- In4AsP3 in #215: GFN1-xTB (tight binding) bulk modulus 64 GPa
- Ti2LaKO6 in #38: DFT (LDA) (remark: doubtful) bulk modulus 207 GPa